DFT results

HgSbSe₂ (space group R3̄m, rhombohedral); DFT-PBE; DOS near EF (about ±0.2 eV): 0.513 states/eV per atom; mean magnitude of the group velocity on the Fermi surface: 6.649 10⁵ m/s
HfMoN₂ (space group P6̄m2, hexagonal), external pressure of 15 GPa; rev-vdW-DF2; DOS near EF (about ±0.2 eV): 0.300 states/eV per atom; mean magnitude of the group velocity on the Fermi surface: 2.546 10⁵ m/s
ThIr₂Si₂ (space group P4/nmm, tetragonal), (001)-plane biaxial strain: +3%, cell clamped out of plane; LAK; DOS near EF (about ±0.2 eV): 0.422 states/eV per atom
Hf₂CN (space group R3̄m, rhombohedral); revPBE; DOS near EF (about ±0.2 eV): 0.224 states/eV per atom
CuSnO₂ (space group P4mm, tetragonal), +4.5% [001] uniaxial strain, lateral dimensions fixed; DFT (LDA); DOS near EF (about ±0.2 eV): 0.429 states/eV per atom; mean magnitude of the group velocity on the Fermi surface: 3.247 10⁵ m/s
CaMoSe2Cl (space group I-4m2), on the lattice of CaMoS2Cl; DFT-PBE; DOS near EF (about ±0.2 eV): 0.517 states/eV per atom
PbVGe2 (space group P4/mmm); DFT-PBEsol; DOS near EF (about ±0.2 eV): 0.531 states/eV per atom; mean magnitude of the group velocity on the Fermi surface: 4.294 10⁵ m/s; spin polarization P close to the Fermi level: -0.92 %; maximum spin magnetic moment on a single atom: 1.444 Bohr magnetons
Ru₇Ni₃ (space group Amm2, orthorhombic), +0.8% (100) biaxial strain; DFT-PBEsol; DOS near EF (about ±0.2 eV): 1.183 states/eV per atom
B2 AlPd; DFT-PBEsol; DOS near EF (about ±0.2 eV): 0.315 states/eV per atom
D023 HfAl3 (space group I4/mmm), +1% uniaxial strain along [001]; DFT-PBE; DOS near EF (about ±0.2 eV): 0.272 states/eV per atom
CaCu₅ (space group P6/mmm, hexagonal); DFT-PBE; DOS near EF (about ±0.2 eV): 0.422 states/eV per atom
elemental selenium (space group Pbam, orthorhombic); r2SCAN+rVV10; DOS near EF (about ±0.2 eV): 0.468 states/eV per atom
NbMo (space group R-3m); r2SCAN+SOC; DOS near EF (about ±0.2 eV): 0.855 states/eV per atom; mean magnitude of the group velocity on the Fermi surface: 5.997 10⁵ m/s
hcp Au (space group P63/mmc); BLYP (remark: doubtful); DOS near EF (about ±0.2 eV): 0.296 states/eV per atom
TaNbN₂ (space group P6̄m2, hexagonal), under +5.4% shear between [11̄00] and [0001]; DFT-r2SCAN; DOS near EF (about ±0.2 eV): 0.175 states/eV per atom; mean magnitude of the group velocity on the Fermi surface: 4.621 10⁵ m/s
TaMo3 (space group P2/m); DFT-PBE; DOS near EF (about ±0.2 eV): 0.441 states/eV per atom; mean magnitude of the group velocity on the Fermi surface: 7.225 10⁵ m/s
PbSiCSn (space group P3m1, trigonal), external pressure of 2 GPa; r2SCAN+rVV10 (remark: doubtful); DOS near EF (about ±0.2 eV): 0.285 states/eV per atom
Sn₂CGe (space group Pm, monoclinic), external pressure of 3 GPa; DFT-PBEsol (remark: doubtful); DOS near EF (about ±0.2 eV): 0.377 states/eV per atom
Co3Fe (space group Pm-3m); LDA (VWN); DOS near EF (about ±0.2 eV): 1.204 states/eV per atom; mean magnitude of the group velocity on the Fermi surface: 3.023 10⁵ m/s; spin polarization P close to the Fermi level: -55.37 %; maximum spin magnetic moment on a single atom: 2.549 Bohr magnetons
Li₄Tl₂CTe (space group R3̄m, rhombohedral); DFT-PBE; DOS near EF (about ±0.2 eV): 0.338 states/eV per atom
ThNi₅ (space group P6/mmm, hexagonal), +1.5% (0001) biaxial strain; DFT (LDA); DOS near EF (about ±0.2 eV): 1.241 states/eV per atom; spin polarization P close to the Fermi level: -6.76 %; maximum spin magnetic moment on a single atom: 0.098 Bohr magnetons
BaSrNiAsO₆ (space group F4̄3m, cubic), ε_[001] = +2%, uniaxial; DFT-PBEsol (remark: doubtful); DOS near EF (about ±0.2 eV): 0.411 states/eV per atom
MnFeNi₆ (space group Fm3̄m, cubic), -2.25% (001) biaxial strain; DFT-PBEsol; DOS near EF (about ±0.2 eV): 0.812 states/eV per atom; spin polarization P close to the Fermi level: -28.66 %; maximum spin magnetic moment on a single atom: 3.108 Bohr magnetons; strain energy: 10.84 meV/atom; mean in-plane stress σ∥ (positive = tensile): -7.280 GPa
TiTaC₂ (space group R3m, rhombohedral); rev-vdW-DF2; DOS near EF (about ±0.2 eV): 0.352 states/eV per atom; mean magnitude of the group velocity on the Fermi surface: 4.959 10⁵ m/s
Ba₂RuTiO₆ (space group P4/mmm, tetragonal); DFT-PBE; DOS near EF (about ±0.2 eV): 0.380 states/eV per atom
niobium(IV) sulfide, isolated sheet; DFT-PBE; DOS near EF (about ±0.2 eV): 0.849 states/eV per atom; in-plane ⟨Y2D⟩: 86.71 N/m
MoRu (space group P6̄m2, hexagonal); DFT-r2SCAN; DOS near EF (about ±0.2 eV): 0.824 states/eV per atom; mean magnitude of the group velocity on the Fermi surface: 5.328 10⁵ m/s
Ga₄N₂PAs (space group Pm, monoclinic); revTPSS; DOS near EF (about ±0.2 eV): 0.105 states/eV per atom
Ba2ZrVS6 (space group P-3m1); optB86b-vdW; DOS near EF (about ±0.2 eV): 0.360 states/eV per atom; spin polarization P close to the Fermi level: 53.54 %; maximum spin magnetic moment on a single atom: 0.426 Bohr magnetons
delta′-niobium(III) nitride (space group P6₃/mmc, hexagonal); rSCAN; DOS near EF (about ±0.2 eV): 0.306 states/eV per atom
Hg₂AsBr (space group P3m1, trigonal); DFT-PBEsol; DOS near EF (about ±0.2 eV): 0.277 states/eV per atom; mean magnitude of the group velocity on the Fermi surface: 6.766 10⁵ m/s
PbNi₃SnS₂ (space group R3̄m, rhombohedral), (0001)-plane biaxial strain: +2.4%, cell clamped out of plane; rSCAN; DOS near EF (about ±0.2 eV): 0.475 states/eV per atom